DFT results

Formula  Case  Functional  Remark  Lowest-energy charge state throughout the 4H-SiC gap [e]
Si_C defect near the SiO₂/4H-SiC(112̄0) interface after nitridation of the SiO₂  4H-SiC side of interface 2, depth 2.1 Å, site with 4 Si neighbors  DFT (r2SCAN)  one site in one model; shallow levels aren't counted  0.00